Bi2In2As3Br3 (Cm), sheet, 3 layers; PET-OMAD-S+D3(BJ) (machine-learned potential); cleavage energy 0.6 J/m2
CuNi<sub>2</sub>I<sub>6</sub> (C2/m), freestanding sheet, number of layers: 2; GGA-PBE (remark: not the ground state; doubtful: it includes the strain energy of another functional's geometry); cleavage energy -0.1 J/m2
LiNH<sub>2</sub>O<sub>3</sub> (P2<sub>1</sub>/c), freestanding sheet, number of layers: 2; rev-vdW-DF2; cleavage energy 0.6 J/m2
beta-gallium(II) sulfide (P6<sub>3</sub>/mmc), freestanding sheet, number of layers: 4; rev-vdW-DF2; cleavage energy 0.3 J/m2
MoReS<sub>4</sub> (Cm), freestanding sheet, number of layers: 2; PBE+D3(BJ); cleavage energy 0.6 J/m2
carbon (R-3m), freestanding sheet, number of layers: 2; rev-vdW-DF2; cleavage energy 0.4 J/m2
boron nitride (P-6m2), freestanding sheet, layer count 1; r2SCAN+rVV10; cleavage energy 0.4 J/m2
PtPdS4 (P2/m), sheet, 2 layers; rev-vdW-DF2; cleavage energy 0.4 J/m2